| crystal | symmetry | system | functional | S (AMSET, ne = 10¹⁹ cm⁻³, T = 300 K) [uV/K] | peak n-type thermoelectric power factor S²σ at 300 K from AMSET [μW/(cm K²)] | n-type PF_max at 300 K (AMSET, best axis) [μW/(cm K²)] | ratio of the maximum n-type power factor along the best axis to the worst-axis power factor at the same carrier concentration (AMSET, 300 K) | peak n-type ZT at 300 K with an assumed lattice thermal conductivity |
|---|---|---|---|---|---|---|---|---|
| GeSiBr | P-3m1 | temperature: 300, bands: hse06, carriers: electrons, doping: 19 | AMSET (r2SCAN's bands fitted to HSE06's, with spin-orbit coupling) | -125 | 12.5 | 18.6 | 49.1 | 0.33 |
| In4Te2S | Pnnm | temperature: 300, bands: hse06, carriers: electrons, doping: 19 | AMSET without the carriers' screening of phonons (r2SCAN's bands fitted to HSE06's, with spin-orbit coupling) | -218 | 9.9 | 14.2 | 2.9 | 0.23 |
| PbGaSbO6 | P42nm | temperature: 300, bands: hse06, carriers: electrons, doping: 19 | AMSET (r2SCAN's bands fitted to HSE06's, with spin-orbit coupling) | -100 | 3.8 | 4.3 | 1.2 | 0.10 |
| quaternary Heusler TiFeCoAl | - | temperature: 300, bands: hse06, carriers: electrons, doping: 19 | AMSET without the carriers' screening of phonons (r2SCAN's bands fitted to HSE06's, with spin-orbit coupling) | -477 | 114.0 | 114.0 | 1.0 | 1.79 |